According to vdW-DF2, S_O (6-fold site) in orthorhombic barium lead tantalum oxide (BaPbTa2O6) (Cmmm, orthorhombic) (1 out of 18) has a density of states within about 0.4 eV of the Fermi level of 0.396 states/eV per atom. At the PBEsol level, monoclinic AgCuRb2S4Zn2 (C2/m, monoclinic) shows a formation energy of -0.8 eV/atom. At the r2SCAN+D3(BJ) level, neutral S_Mo (site 2 of 3) in monoclinic Mo3S5Se3Ti (Cm, monoclinic) (24-atom supercell, referenced to the pure elements) shows a formation energy of 5.9 eV. At the r2SCAN0 level, tetragonal CdLi2SiTe4 (I-42m, tetragonal) shows a calculated band gap of 3.0 eV. According to r2SCAN, the (100) surface of orthorhombic indium manganese fluoride (InMnF3) (Ama2, orthorhombic) (6.1 Å thick film) (remark: not the ground state) has an ionization energy of 5.3 eV. At the PBEsol level, Ba_Nb in rock-salt CNb (Fm-3m, cubic) (1 out of 16) shows a density of states within about 0.4 eV of the Fermi level of 0.367 states/eV per atom. At the r2SCAN+rVV10 level, the (111) surface of Ir6Al2B (Fm-3m) (9.1 Å film) shows a surface energy of 2.8 J/m2. According to vdW-DF2, the (010) surface of orthorhombic intermetallic CaNiAl (Pbcm, orthorhombic) (3.7 Å thick film) has a density of states within about 0.2 eV of the Fermi level of 0.730 states/eV per atom. At the LDA level, the (100) surface of orthorhombic zirconium cobalt silicide (ZrCoSi3) (Cmmm, orthorhombic) (7.6 Å thick film) shows a density of states within about 0.2 eV of the Fermi level of 0.668 states/eV per atom. At the PBEsol level, a neutral Ca vacancy in Ca2NiAgC (P4/mmm) (30-atom cell, from the pure elements) shows a formation energy of 2.8 eV. According to AM05, tetragonal barium strontium tin oxide (BaSr2SnO) (P4/mmm, tetragonal) has a shear modulus (Hill average) of 34.26 GPa, a Young's modulus (Hill average) of 81.85 GPa, a highest zone-centre vibration of the computed cell of 242.6 cm⁻¹, an energy of mixing from Ba3SnO and Sr3SnO in the Pm-3m structure of 21.81 meV/atom, a Poisson's ratio (Hill average) of 0.195 and a longitudinal speed of sound in a polycrystal of 4.173 km/s. At the WC level, the (001) surface of monoclinic BrO2SrTl (P2_1/m, monoclinic) (16.4 Å thick film) shows an electron affinity of 3.2 eV.